First-principles data

Formula, Case, Functional, Remark, Result
clean Si(100)-p(2×2) buckled-dimer surface after addition of 5.1 HF per nm², "recoil ejection of F from the surface, 7.753 eV F recoil perpendicular to and away from the surface, outermost site, 1 F–Si surface bond, cell area 1.18 nm², 0 K, one run", r2SCAN molecular dynamics, -, increase in potential energy at t = 6.31 fs 1.58 eV; increase in potential energy at t = 13.71 fs 3.29 eV; increase in potential energy at t = 22.51 fs 4.50 eV; increase in potential energy at t = 33.01 fs 5.41 eV; increase in potential energy at t = 46.51 fs 6.13 eV; increase in potential energy at t = 61.51 fs 6.36 eV
bare (111) face of Pt, "one impact of a neutral 6.8 eV Xe atom, 45° off-normal incidence, aimed along a line 0.94 Å from one top-layer Pt atom and 1.90 Å from another, substrate temperature 0 K, depths relative to the highest substrate atom, negative above it", r2SCAN molecular dynamics, "one trajectory, not a mean", increase in potential energy at t = 108.8 fs 1.75 eV; increase in potential energy at t = 134.4 fs 1.96 eV; increase in potential energy at t = 189 fs 1.71 eV; increase in potential energy at t = 241.5 fs 1.57 eV; increase in potential energy at t = 293.5 fs 1.37 eV; increase in potential energy at t = 345.8 fs 0.79 eV